Simulation summary

Calculations on AlGaAsSb in Cc with LDA yield a formation energy of -0.28 eV/atom.